crystal  space group  method  result
BiSbPoS2  P21/c, #14  r2SCAN+rVV10  crystallographic density D_x 6.85 g/cm3; crystal binding energy relative to isolated atoms 3.03 eV per atom
La2RhI2  R-3m, #166  r2SCAN+rVV10  crystallographic density D_x 6.12 g/cm3; crystal binding energy relative to isolated atoms 4.72 eV per atom; electronic density of states at the Fermi level N(E_F) 0.61 per eV per atom
Pd4Pt3Cu4  C2/m, #12  r2SCAN  crystallographic density D_x 13.71 g/cm3; energy above the lowest-energy combination of other phases 15 meV per atom; crystal binding energy relative to isolated atoms 4.56 eV per atom; electronic density of states at the Fermi level N(E_F) 0.68 per eV per atom
tetragonal KCrF3  -  PBE  crystallographic density D_x 3.19 g/cm3; energy above the lowest-energy combination of other phases 116 meV per atom; crystal binding energy relative to isolated atoms 4.18 eV per atom
InZrSe3  P-3m1, #164  r2SCAN+rVV10  crystallographic density D_x 5.45 g/cm3; energy above the lowest-energy combination of other phases 18 meV per atom; crystal binding energy relative to isolated atoms 4.53 eV per atom
InSnTe  R-3m, #166  r2SCAN+rVV10  crystallographic density D_x 5.56 g/cm3; energy above the lowest-energy combination of other phases 16 meV per atom; crystal binding energy relative to isolated atoms 3.12 eV per atom
Ge5As2Te2  P-3m1, #164  r2SCAN+rVV10  crystallographic density D_x 6.33 g/cm3; crystal binding energy relative to isolated atoms 3.39 eV per atom; electronic density of states at the Fermi level N(E_F) 0.19 per eV per atom
Li4Ta4S11  C2/m, #12  r2SCAN  crystallographic density D_x 4.92 g/cm3; crystal binding energy relative to isolated atoms 4.93 eV per atom; electronic density of states at the Fermi level N(E_F) 0.36 per eV per atom
SrMgSnS4  Ama2, #40  r2SCAN+rVV10  crystallographic density D_x 3.37 g/cm3; energy above the lowest-energy combination of other phases 34 meV per atom; crystal binding energy relative to isolated atoms 4.20 eV per atom
Sc5Mg3Ni2Cd2  F-43m, #216  r2SCAN  crystallographic density D_x 4.32 g/cm3; energy above the lowest-energy combination of other phases -8 meV per atom; crystal binding energy relative to isolated atoms 3.35 eV per atom; electronic density of states at the Fermi level N(E_F) 0.61 per eV per atom
Fe2AuF3  Imm2, #44  r2SCAN+U  crystallographic density D_x 7.02 g/cm3; energy above the lowest-energy combination of other phases 256 meV per atom
KHgCl3  Pnma  r2SCAN+rVV10  crystallographic density D_x 4.42 g/cm3; energy above the lowest-energy combination of other phases -18 meV per atom; crystal binding energy relative to isolated atoms 2.58 eV per atom